| compound | space group | system | functional | remark | result |
|---|---|---|---|---|---|
| m-hafnium(IV) oxide | - | defect pair of Lu substituting for Hf and the Li interstitial (Lu_Hf–Liᵢ), charge +1, spin 1/2, about C1 symmetry, nucleus: O with 1 Li at 1.80 Å, 2 Hf at 2.05 to 2.16 Å and 1 Lu at 2.21 Å, 2.82 Å from the atom with the most spin | r²SCAN on HSE06 geometries | in a test radical the isotropic part was over 25% off the all-electron value | isotropic ¹⁷O hyperfine coupling a -12.8 MHz; axial ¹⁷O hyperfine coupling b (A∥ = a + 2b) -9.52 MHz |
| monoclinic zirconium(IV) oxide | - | defect pair of Nb substituting for Zr and an O self-interstitial (Nb_Zr–Oᵢ), charge 0, spin 1/2, about C1 symmetry, nucleus: O with 3 Zr at 2.06 to 2.12 Å, 4.41 Å from the atom with the most spin | DFT-HSE06 | this charge is never the stable one | isotropic ¹⁷O hyperfine coupling a -5.39 MHz; axial ¹⁷O hyperfine coupling b (A∥ = a + 2b) -3.04 MHz; quadrupole coupling eQVzz/h of ¹⁷O -0.84 MHz; field-gradient asymmetry η 0.73; net spin on the atom (in its Voronoi cell) 0.017 electrons; net s spin on the atom (in its PAW sphere) 0.001 electrons |
| theta-Al2O3 | C2/m | Hf on Al's site next to N on O's site, charge -1, spin 1/2, on the Al site with 6 O at a mean 1.93 Å and the O site with 4 Al at a mean 1.93 Å, about Cs symmetry, nucleus: O with 3 Al at 1.78 to 1.83 Å, 3.2 Å from the atom with the most spin | r²SCAN on HSE06 geometries | in a test radical the isotropic part was over 25% off the all-electron value | isotropic ¹⁷O hyperfine coupling a -111 MHz; axial ¹⁷O hyperfine coupling b (A∥ = a + 2b) -10.1 MHz |
| ordered Hf₀.₅Zr₀.₅O₂ | #7 | defect pair of C substituting for O and Y substituting for Zr (C_O–Y_Zr), polar orthorhombic phase, Hf and Zr in alternate (001) planes, charge 0, spin 1/2, on the O site with 2 Hf and 1 Zr at a mean 2.11 Å, about C1 symmetry, nucleus: O with 1 Zr at 2.00 Å, 1 Hf at 2.05 Å and 1 Y at 2.28 Å, 2.81 Å from the atom with the most spin | DD-PBE0 on HSE06 geometries | this charge is never the stable one | isotropic ¹⁷O hyperfine coupling a -6.39 MHz; axial ¹⁷O hyperfine coupling b (A∥ = a + 2b) -2.53 MHz; quadrupole coupling eQVzz/h of ¹⁷O -1.16 MHz; net spin on the atom (in its Voronoi cell) 0.019 electrons |
| rutile GeO2 | P42/mnm | Ru on Ge's site, charge +1, spin 3/2, about D2h symmetry, nucleus: O with 2 Ge at 1.89 Å and 1 Ru at 1.94 Å, 1.94 Å from the atom with the most spin, mean of 2 alike | DFT-HSE06 | - | isotropic ¹⁷O hyperfine coupling a -1.07 MHz; axial ¹⁷O hyperfine coupling b (A∥ = a + 2b) -3.99 MHz; quadrupole coupling eQVzz/h of ¹⁷O 7.23 MHz; field-gradient asymmetry η 0.28; net spin on the atom (in its Voronoi cell) 0.086 electrons; net s spin on the atom (in its PAW sphere) 0.001 electrons |
| HfSiO₄ (hafnium(IV) silicate) | #141 | defect pair of Al substituting for Si and N substituting for O (Al_Si–N_O), charge +3, spin 1/2, about C1 symmetry, nucleus: O with 1 Si at 1.63 Å and 2 Hf at 2.14 to 2.22 Å, 3.14 Å from the atom with the most spin | DFT-HSE06 | - | isotropic ¹⁷O hyperfine coupling a -1.36 MHz; axial ¹⁷O hyperfine coupling b (A∥ = a + 2b) -1.00 MHz; quadrupole coupling eQVzz/h of ¹⁷O -2.43 MHz; field-gradient asymmetry η 0.77; net spin on the atom (in its Voronoi cell) 0.005 electrons; net p spin on the atom (in its PAW sphere) 0.004 electrons |
| MgO (magnesium monoxide) | - | defect pair of B substituting for Mg and N substituting for O (B_Mg–N_O), charge +1, spin 1/2, about Cs symmetry, nucleus: O with 5 Mg at 1.99 to 2.06 Å, 2.9 Å from the atom with the most spin, mean of 2 alike | DD-PBE0 on HSE06 geometries | this charge is never the stable one | isotropic ¹⁷O hyperfine coupling a -2.66 MHz; axial ¹⁷O hyperfine coupling b (A∥ = a + 2b) -2.93 MHz; quadrupole coupling eQVzz/h of ¹⁷O 1.08 MHz; net spin on the atom (in its Voronoi cell) 0.014 electrons |
| hexagonal lanthanum sesquioxide | - | missing O atom (V_O), charge -2, spin 1, on the O site with 4 La at a mean 2.39 Å, about C3v symmetry, nucleus: O with 4 La at 2.35 to 2.48 Å, 8.49 Å from the atom with the most spin | PBEsol on HSE06 geometries | - | isotropic ¹⁷O hyperfine coupling a 2.05 MHz; axial ¹⁷O hyperfine coupling b (A∥ = a + 2b) 0.12 MHz; quadrupole coupling eQVzz/h of ¹⁷O -0.61 MHz; net spin on the atom (in its Voronoi cell) -0.001 electrons |
| beta-gallium sesquioxide | - | defect pair of Al substituting for Ga and Zn substituting for Ga (Al_Ga–Zn_Ga), charge 0, spin 1/2, on the Ga site with 4 O at a mean 1.84 Å and the Ga site with 6 O at a mean 2.00 Å, about C1 symmetry, nucleus: O with 1 Ga at 1.91 Å, 1 Al at 1.96 Å and 1 Zn at 2.03 Å, with the most spin | PBEsol on HSE06 geometries | - | isotropic ¹⁷O hyperfine coupling a -29.6 MHz; axial ¹⁷O hyperfine coupling b (A∥ = a + 2b) -75.3 MHz; quadrupole coupling eQVzz/h of ¹⁷O -4.60 MHz; net spin on the atom (in its Voronoi cell) 0.489 electrons |
| ZnO (zinc monoxide) | - | Ni substituting for Zn (Ni_Zn), charge 0, spin 1, about Cs symmetry, nucleus: O with 4 Zn at 1.97 to 1.98 Å, 3.18 Å from the atom with the most spin | DD-PBE0 on HSE06 geometries | rough, as it's sensitive to the k-mesh | isotropic ¹⁷O hyperfine coupling a -0.19 MHz; axial ¹⁷O hyperfine coupling b (A∥ = a + 2b) -0.42 MHz |
| α-quartz silicon(IV) oxide | #154 | defect pair of Ge substituting for Si and the Cu interstitial (Ge_Si–Cuᵢ), charge +2, spin 1/2, about C1 symmetry, nucleus: O with 2 Si at 1.65 to 1.67 Å and 1 Cu at 2.24 Å, 2.24 Å from the atom with the most spin | DFT-HSE06 | - | isotropic ¹⁷O hyperfine coupling a -19.9 MHz; axial ¹⁷O hyperfine coupling b (A∥ = a + 2b) -6.64 MHz; net spin on the atom (in its Voronoi cell) 0.032 electrons; net s spin on the atom (in its PAW sphere) 0.003 electrons; net p spin on the atom (in its PAW sphere) 0.029 electrons |
| tetragonal strontium titanium trioxide | - | Cr substituting for Ti (Cr_Ti), charge 0, spin 1, about C1 symmetry, nucleus: O with 1 Ti at 1.89 Å, 1 Cr at 1.97 Å and 2 Sr at 2.69 to 2.70 Å, 1.97 Å from the atom with the most spin | PBEsol on HSE06 geometries | some of the distortion may be the host's own | isotropic ¹⁷O hyperfine coupling a 2.03 MHz; axial ¹⁷O hyperfine coupling b (A∥ = a + 2b) 1.47 MHz; quadrupole coupling eQVzz/h of ¹⁷O -2.28 MHz; net spin on the atom (in its Voronoi cell) 0.029 electrons |